{"compound": "potassium hafnium fluoride (K2HfF6)", "space_group": "#189", "method": "SevenNet-l3i5 (machine-learned potential)", "V/N [Å³ per atom]": 14.4}
{"compound": "ordered Sr0.5Ca0.5Mg0.25Zn0.75", "space_group": "#69", "method": "MACE-MPA-0 (machine-learned potential)", "V/N [Å³ per atom]": 29.2}
{"compound": "ordered Hf3Te0.75S0.25", "space_group": "#1", "method": "GGA-PBEsol", "V/N [Å³ per atom]": 20.7}
{"compound": "FePd3Cu", "space_group": "#63", "method": "MACE-MPA-0 (machine-learned potential)", "V/N [Å³ per atom]": 14.2}
{"compound": "ordered Zr3Al0.5Ga0.5Se", "space_group": "#38", "method": "r²SCAN", "V/N [Å³ per atom]": 21.3}
{"compound": "Mo2V3Co", "space_group": "#166", "method": "r²SCAN", "V/N [Å³ per atom]": 13.5}
{"compound": "CuPtCo2O4", "space_group": "#10", "method": "GGA-PBEsol", "V/N [Å³ per atom]": 9.9}
{"compound": "Mg2Pb2Se3Te", "space_group": "P1", "method": "HSE", "V/N [Å³ per atom]": 26.9}
{"compound": "Al4Ti3O12", "space_group": "#148", "method": "GGA-PBEsol", "V/N [Å³ per atom]": 9.4}
{"compound": "Co6Al5Ge", "space_group": "#65", "method": "GGA-PBEsol", "V/N [Å³ per atom]": 11.3}
{"compound": "Al4SnGeTe2", "space_group": "I-4", "method": "BEEF-vdW", "V/N [Å³ per atom]": 29.7}
{"compound": "In4La2PtLi", "space_group": "#6", "method": "GGA-PBEsol", "V/N [Å³ per atom]": 23.4}